First-principles data

compound; case; theory; remark; result
perovskite SrTiO3/SrZrO3 (001) superlattice; 2/2 superlattice, fully relaxed, space group Pmc2₁, pseudocubic axes with a ≤ b; LDA; "not checked against measurements; omits the quantum motion that keeps real SrTiO3 non-polar"; "average polar shift of Ti in the a direction 0.121 Å; average polar displacement of Ti along b 0.121 Å; average polar displacement of Ti along c 0.000 Å"
rutile TiO2 with 1 La for Ti and 1 interstitial Li in 16 formula units; lowest arrangement found, stress-free, space group P1, the ideal rutile cell's axes a ≤ b; LDA; "not checked against measurements; the rutile cell is partly reconstructed; the rutile cell can't hold a distortion that may lower it; undoped rutile TiO2 comes out much too soft; includes local shifts around the defects"; "average polar shift of Ti in the a direction 0.019 Å; average polar displacement of Ti along b 0.015 Å; average polar displacement of Ti along c 0.006 Å; ionic polarization calculated from formal charges 6.6 μC/cm2"
perovskite CaTiO3 with 2 substitutional Er_Ti and 1 V_O in 8 formula units; zero-stress geometry in P1, lowest-energy atomic arrangement found, axes chosen so that apc ≤ bpc ≤ cpc; LDA; "not checked against measurements; includes local shifts around the defects"; "average polar shift of Ti in the a direction 0.064 Å; average polar displacement of Ti along b 0.020 Å; average polar displacement of Ti along c 0.092 Å"
perovskite SrTiO3/CaTiO3 (110) superlattice; 1 and 3 cation planes in turn, stress-free, space group Pcc2, pseudocubic axes a ≤ b; PBEsol; "not checked against measurements; omits the quantum motion that keeps real SrTiO3 non-polar"; "average polar shift of Ti in the a direction 0.000 Å; average polar displacement of Ti along b 0.000 Å; average polar displacement of Ti along c 0.143 Å"
Ruddlesden-Popper phase Ba4Ti3O10; stress-free, space group Fmm2, the ideal Ruddlesden-Popper cell's axes a ≤ b; PBEsol; not checked against measurements; "average polar shift of Ti in the a direction 0.094 Å; average polar displacement of Ti along b 0.094 Å; average polar displacement of Ti along c 0.000 Å"
rutile TiO2 supercell (16 formula units) with 1 Sc and 1 Sb substituting for Ti atoms; lowest-energy configuration found, zero stress, Fmm2, ideal rutile axes a ≤ b; PBEsol; "not checked against measurements; functionals disagree on whether it's polar; undoped rutile TiO2 comes out much too soft; includes local shifts around the defects"; "average polar shift of Ti in the a direction 0.000 Å; average polar displacement of Ti along b 0.000 Å; average polar displacement of Ti along c 0.057 Å"
perovskite SrTiO3/LaScO3 (001) superlattice; (1,1) stacking, σ = 0, Pc, pseudocubic setting, a ≤ b; r²SCAN+rVV10; "not checked against measurements; omits the quantum motion that keeps real SrTiO3 non-polar"; "average polar shift of Ti in the a direction 0.106 Å; average polar displacement of Ti along b 0.106 Å; average polar displacement of Ti along c 0.009 Å"
perovskite CaTiO3 with 2 Bi for Ca and 2 Sc for Ti in 8 formula units; one quasi-random cell, stress-free, space group P1, pseudocubic axes a ≤ b ≤ c; LDA; "not checked against measurements; the perovskite cell's tilts and polarity may come from its cation order; includes local shifts around the defects"; "average polar shift of Ti in the a direction 0.036 Å; average polar displacement of Ti along b 0.010 Å; average polar displacement of Ti along c 0.016 Å"
rutile TiO2 with 1 B for Ti and 1 interstitial H in 16 formula units; lowest arrangement found, stress-free, space group P1, the ideal rutile cell's axes a ≤ b; LDA; "not checked against measurements; the rutile cell can't hold a distortion that may lower it; undoped rutile TiO2 comes out much too soft; includes local shifts around the defects"; "average polar shift of Ti in the a direction 0.000 Å; average polar displacement of Ti along b 0.035 Å; average polar displacement of Ti along c 0.026 Å"
rutile TiO2 supercell (8 formula units) with 2 Al and 1 Mo substituting for Ti atoms; lowest-energy configuration found, relaxed to zero stress, space group C2, parent rutile axes with a ≤ b; PBEsol; "not checked against measurements; functionals give different space groups; undoped rutile TiO2 comes out much too soft; includes local shifts around the defects"; "average polar shift of Ti in the a direction 0.026 Å; average polar displacement of Ti along b 0.026 Å; average polar displacement of Ti along c 0.000 Å"
perovskite BaTiO3:Y,Al (1 Y_Ba + 1 Al_Ti per 8 f.u.); single SQS, zero stress, space group Cm, pseudocubic a ≤ b ≤ c; r²SCAN+rVV10; "not checked against measurements; includes local shifts around the defects"; "average polar shift of Ti in the a direction 0.036 Å; average polar displacement of Ti along b 0.036 Å; average polar displacement of Ti along c 0.124 Å"
perovskite BaTiO3/BaSnO3 (110) superlattice; 3 and 1 cation planes in turn, stress-free, space group Pmm2, pseudocubic axes a ≤ b; r²SCAN+rVV10; not checked against measurements; "average polar shift of Ti in the a direction 0.000 Å; average polar displacement of Ti along b 0.000 Å; average polar displacement of Ti along c 0.173 Å"
Ruddlesden-Popper Sr5Ti4O13 with 2 Al on Ti sites and 1 O vacancy per 2 formula units; most stable configuration found, zero-stress relaxation, SG C2, axes a ≤ b as in the ideal Ruddlesden-Popper cell; r²SCAN+rVV10; "not checked against measurements; includes local shifts around the defects"; "average polar shift of Ti in the a direction 0.000 Å; average polar displacement of Ti along b 0.000 Å; average polar displacement of Ti along c 0.033 Å"
perovskite BaTiO3/BaZrO3 (111) superlattice; 3 and 1 cation planes in turn, stress-free, space group Cm, pseudocubic axes a ≤ b ≤ c; r²SCAN+rVV10; "not checked against measurements; functionals give different space groups"; "average polar shift of Ti in the a direction 0.059 Å; average polar displacement of Ti along b 0.066 Å; average polar displacement of Ti along c 0.093 Å"
perovskite-type CaTiO3 co-doped on the Ti sublattice with 1 In and 1 Ta per 8 formula units; zero-stress geometry in P1, lowest-energy atomic arrangement found, axes chosen so that apc ≤ bpc ≤ cpc; PBEsol; "not checked against measurements; includes local shifts around the defects"; "average polar shift of Ti in the a direction 0.023 Å; average polar displacement of Ti along b 0.046 Å; average polar displacement of Ti along c 0.077 Å"
perovskite-type CaTiO3 co-doped on the Ca sublattice with 1 Bi and 1 Li per 8 formula units; most stable of the arrangements considered, mechanically free, symmetry Pm, pseudocubic a, b, c from shortest to longest; LDA; "not checked against measurements; the perovskite cell's tilts and polarity may come from its cation order; includes local shifts around the defects"; "average polar shift of Ti in the a direction 0.000 Å; average polar displacement of Ti along b 0.034 Å; average polar displacement of Ti along c 0.091 Å"
rutile TiO2 supercell (16 formula units) with 2 Sc and 1 Mo substituting for Ti atoms; lowest-energy configuration found, zero stress, Fmm2, ideal rutile axes a ≤ b; LDA; "not checked against measurements; the rutile cell can't hold a distortion that may lower it; functionals give different space groups; undoped rutile TiO2 comes out much too soft; includes local shifts around the defects"; "average polar shift of Ti in the a direction 0.001 Å; average polar displacement of Ti along b 0.001 Å; average polar displacement of Ti along c 0.000 Å"